Simulation summary

Compound; System; Method; Remark; Result
oxygen-deficient Al-doped rutile TiO2 (2 Ti-site Al and 1 O vacancy in 8 f.u.); lowest arrangement found, (101) film clamped to the lattice of IrO2, space group P1, the ideal rutile cell's axes, single domain at 0 K and fixed strain; DFT-PBEsol; "the same calculation in r2SCAN+rVV10 missed its lab check; undoped rutile TiO2 comes out much too soft"; "out-of-plane differential permittivity averaged over fields from −1 to +1 MV/cm 67.2; out-of-plane ΔP at 1 MV/cm (stiffer polarity) 5.62 μC cm⁻²; out-of-plane energy storage density at 1 MV/cm (stiffer polarity) 2.73 J/cm³"
rs-MgO (16-f.u. supercell, 8 Mg replaced with Be); one quasi-random cell, stress-free, space group P1, pseudocubic axes a ≤ b ≤ c, single domain at 0 K and fixed strain; DFT-PBEsol; "not checked against measurements; the rock-salt cell is probably only metastable; r2SCAN+rVV10 misses the rise in permittivity seen in real (Be,Mg)O films"; "secant permittivity along b between ±1 MV/cm 17.9; induced polarization ΔPb at 1 MV/cm (E ∥ b, polarity with the weaker response) 1.36 μC cm⁻²; stored energy density U under an electric field of 1 MV/cm in the less polarizable sense along b 0.66 J/cm³; b-axis polarisation at 1 MV/cm relative to zero field (softer sense) 1.63 μC cm⁻²; charged energy density for a b-axis field of 1 MV/cm with the dielectrically softer polarity 0.85 J/cm³"
rutile TiO2 with 1 Ta for Ti and 1 N for O in 16 formula units; lowest arrangement found, stress-free, space group Cm, the ideal rutile cell's axes a ≤ b, single domain at 0 K and fixed strain; DFT-PBEsol; "the same calculation in r2SCAN+rVV10 missed its lab check; functionals disagree on how polar it is; the cell is polar, so this may be a frozen ferroelectric's response; undoped rutile TiO2 comes out much too soft"; "large-signal permittivity along c over ±1 MV/cm 349; field-induced polarisation along c at 1 MV/cm, stiffer sense 28.84 μC cm⁻²; charged energy density at 1 MV/cm along c, in the less polarisable sense 10.74 J/cm³; electric polarisation induced by a 1 MV/cm field in the more polarisable sense of the c axis 32.72 μC cm⁻²; energy storage density at 1 MV/cm in the softer direction along the c axis 11.28 J/cm³"
TiO2 in the anatase structure; (112) film at -2% biaxial strain, space group C2/c, the ideal anatase cell's axes a ≤ b, single domain at 0 K and fixed strain; DFT (LDA); the same calculation in r2SCAN+rVV10 missed its lab check; "out-of-plane differential permittivity averaged over fields from −1 to +1 MV/cm 51.8; induced out-of-plane polarisation at a field of 1 MV/cm 4.50 μC cm⁻²; energy stored per unit volume at a through-thickness field of 1 MV/cm 2.25 J/cm³"
Si-substituted perovskite SrHfO3 (1 Si on Hf sites per 8 formula units); stress-free, space group R-3, pseudocubic axes a ≤ b ≤ c, single domain at 0 K and fixed strain; DFT (LDA); not checked against measurements; "large-signal permittivity along c over ±1 MV/cm 35.9; electric-field-induced polarisation in the c direction at 1 MV/cm 3.09 μC cm⁻²; Wst (1 MV/cm, E ∥ c) 1.54 J/cm³"
rutile cell of 8 TiO2 formula units in which 1 Dy and 1 Ta occupy Ti sites; lowest arrangement found, stress-free, space group Cm, the ideal rutile cell's axes a ≤ b, single domain at 0 K and fixed strain; r2SCAN+rVV10 with PBEsol's Born charges and ε∞; "this method missed its lab check; the cell is polar, so this may be a frozen ferroelectric's response; undoped rutile TiO2 comes out much too soft"; "secant permittivity along b between ±1 MV/cm 126; induced polarization ΔPb at 1 MV/cm (E ∥ b, polarity with the weaker response) 10.62 μC cm⁻²; stored energy density U under an electric field of 1 MV/cm in the less polarizable sense along b 4.80 J/cm³; b-axis polarisation at 1 MV/cm relative to zero field (softer sense) 11.51 μC cm⁻²; charged energy density for a b-axis field of 1 MV/cm with the dielectrically softer polarity 4.95 J/cm³"
rutile-type TiO2 with 1 Ge substituted for Ti per 16 formula units; stress-free, space group Fmmm, the ideal rutile cell's axes a ≤ b, single domain at 0 K and fixed strain; r2SCAN+rVV10 with PBEsol's Born charges and ε∞; "this method missed its lab check; undoped rutile TiO2 comes out much too soft"; "large-signal permittivity along c over ±1 MV/cm 220; electric-field-induced polarisation in the c direction at 1 MV/cm 19.36 μC cm⁻²; Wst (1 MV/cm, E ∥ c) 8.64 J/cm³"
rutile (110) TiO2/GeO2 SL; 3 and 1 cation planes in turn, stress-free, space group Pmmm, the ideal rutile cell's axes a ≤ b, single domain at 0 K and fixed strain; r2SCAN+rVV10 with PBEsol's Born charges and ε∞; "this method missed its lab check; undoped rutile TiO2 comes out much too soft"; "out-of-plane dielectric constant between fields of ±1 MV/cm 50.0; induced polarization perpendicular to the layers at E = 1 MV/cm 4.34 μC cm⁻²; capacitive energy density with an electric field of 1 MV/cm across the layers 2.18 J/cm³"